DFT results

rev-vdW-DF2 gives the ring-opening step cyclo[CCCHCH(O)CH]* -> CHCCCHCHO* on the Rh(100) surface (remark: this method missed its lab check) a forward activation barrier from the adsorbed reactant of 1.15 eV. optB88-vdW//rev-vdW-DF2 predicts that the reaction Mo((CH3)3CN)2(N(CH3)2)2* → Mo((CH3)3CN)(N(CH3)2)2* + (CH3)3CN* on Mo(321) precovered with 7.8 H per nm² (1.67 nm² cell) (remark: the same calculation in rev-vdW-DF2 missed its lab check on clean surfaces' barriers) has a forward activation barrier from the adsorbed reactant of 0.18 eV and a TS energy vs. gas-phase reactant of -3.89 eV. r2SCAN+rVV10//rev-vdW-DF2 gives the reaction Ru(cymene)(tmm)* → Ru(cymene)* + tmm* on Ru(0001) precovered with 5.0 H per nm² (1.59 nm² cell, cymene: p-cymene, tmm: trimethylenemethane) (remark: the same calculation in rev-vdW-DF2 missed its lab check on clean surfaces' barriers; the search may have missed a lower arrangement of the layer; DFT didn't follow the whole path) a forward activation barrier from the adsorbed reactant of 1.02 eV.